Y₄ZrN₅ (space group #87); PBEsol; lowest zone-center optical phonon frequency (negative if imaginary) 114.2 1/cm
ScIn₃AlN₅ (space group #160); PBEsol; lowest zone-center optical phonon frequency (negative if imaginary) 53.83 1/cm
FePd₄Pt₄ (space group #12); EAM (force field); lowest zone-center optical phonon frequency (negative if imaginary) 69.98 1/cm
ErZrCo₂ (space group #38); MACE-MPA-0 (machine-learned potential); lowest zone-center optical phonon frequency (negative if imaginary) 108.5 1/cm
W₂Ru₇Ni (space group #156); PBEsol; lowest zone-center optical phonon frequency (negative if imaginary) 45.04 1/cm
Fe₃Co (space group #10); PET-OMat-S (machine-learned potential); lowest zone-center optical phonon frequency (negative if imaginary) 167.5 1/cm
AlB2-type VB₂, under biaxial strain of -2.4% in the (0001) plane, other dimensions fixed; r2SCAN; lowest zone-center optical phonon frequency (negative if imaginary) 512.0 1/cm
TiNiGe (space group P4/nmm); MACE-MPA-0 (machine-learned potential); lowest zone-center optical phonon frequency (negative if imaginary) 115.5 1/cm
Re3Ge (space group I4/mmm); PBEsol; lowest zone-center optical phonon frequency (negative if imaginary) -77.16 1/cm
Sr₄CaZn (space group #123); PBEsol; lowest zone-center optical phonon frequency (negative if imaginary) 38.94 1/cm
PtCo₂CuAl₄ (space group #166); EAM (force field); lowest zone-center optical phonon frequency (negative if imaginary) 59.36 1/cm
MgCuS2 (space group P3m1); PBEsol; lowest zone-center optical phonon frequency (negative if imaginary) 62.28 1/cm
C₅H₁₂N₂S (space group #14), at 2 GPa; HSE06+D3(BJ); lowest zone-center optical phonon frequency (negative if imaginary) 49.17 1/cm
ordered PbSe₀.₅Te₀.₅ (space group #123); PBEsol; lowest zone-center optical phonon frequency (negative if imaginary) -31.05 1/cm
Cs₂TcFCl₅ (space group #107); PBEsol; lowest zone-center optical phonon frequency (negative if imaginary) 17.93 1/cm
Sr₂Ir (space group #12); HSE06; lowest zone-center optical phonon frequency (negative if imaginary) 43.13 1/cm